With PET-MAD-S 1.6 (machine-learned potential), we obtain for Mo2Al (Fmmm, orthorhombic) (remark: without LO-TO splitting) a top optical phonon of 331 cm⁻¹. Calculations on K2PtS2 (Cmc2_1, orthorhombic) (at 3 gigapascals) with PBEsol (remark: without LO-TO splitting) yield a top optical phonon of 368 cm⁻¹. Calculations on stannite copper cadmium tin sulphide (I-42m, tetragonal) with HSE12 yield a theoretical band gap of 1.6 eV. In experiments on it, the band gap is 1.29 eV (stannite, direct). With vdW-DF, we obtain for Na2NiO2 (P-3m1, trigonal) (remark: without LO-TO splitting) a top optical phonon of 402 cm⁻¹. With MS-PBEl, we obtain for SrZn2GaGe (I4mm) an energy of formation of -0.4 eV per atom. Calculations on SrCuSeF (P4/nmm) (-2% uniaxial strain along [110]) with PBEsol yield a lowest optical phonon at the zone centre (negative if imaginary) of 47.61 cm⁻¹. Calculations on TiTa2Ru (I4/mmm, tetragonal) with PBEsol yield a bulk modulus of 214 GPa. Calculations on Zr2MnVPt4 (Cmmm, orthorhombic) with PBEsol (remark: doubtful) yield a density of states within about 0.2 eV of the Fermi level of 0.861 states/eV per atom, a spin polarisation near the Fermi level of -20.66 %, a shear modulus (Hill average) of 84.28 GPa, a Young's modulus (Hill average) of 220.2 GPa, a largest spin moment on one atom of 3.326 μB and a Poisson's ratio (Hill average) of 0.306. Calculations on CuPd2Al4 (Cmmm) with optB88-vdW yield a volume of 16 Å³ per atom. Calculations on silicon monoselenide (SiSe) (Cmc2_1, orthorhombic) with rev-vdW-DF2 yield an energy of formation of -0.3 eV per atom. Calculations on Ba2LaTaO6 (C2/m) with r²SCAN+D3(BJ) (remark: doubtful: it includes the strain energy of another functional's geometry) yield an energy of formation of -3.4 eV per atom. Calculations on CuAu3Ag8 (C2/m, monoclinic) with SOGGA yield a theoretical band gap of 0.0 eV.